First-principles data

α-cristobalite SiO$_2$(101) surface with 4.9 single silanol groups per nm², band of the antisymmetric Mo-Cl stretch of Cl bonded to Mo (one mode per cell) at the reacting site after the step O-H* + MoCl5 → O-MoCl4* + HCl, 1.6 nm² supercell | rev-vdW-DF2 (remark: such values missed their lab check in r2SCAN+rVV10; the product may have lower forms; less sure, as it couples to atoms that were held) | harmonic normal-mode frequency: 422 cm^-1